Computed values

| crystal | system | functional | MLIP migration barrier of interstitial Li along the lowest-energy path [eV] |
|---|---|---|---|
| α-chromia | ion: Li, by: interstitial, directions: 1 | a learned potential (on structures that it relaxed and DFT didn't) | 2.41 |